| formula | symmetry | system | functional | surface energy σ [J/m²] |
|---|---|---|---|---|
| CsCuBr₃(100) surface | I4/mmm | thickness t = 11.0 Å | r2SCAN | 0.14 |